r2SCAN gives S substituting for N (site 3 of 4) in ScIn5N6 (R3) (1 in 12) a cell length a of 6.242 Å, a unit cell dimension c of 17.29 Å, an average distance from the dopant site to its 4 nearest neighbors of 2.545 Å and a change in average atomic volume of 4.905 %.